{"compound": "lead monoxide (PbO)", "system": "nanosheet, biaxial in-plane strain ε = +0.5%", "method": "DFT-PBEsol", "conduction band minimum below the vacuum level [eV]": 2.18}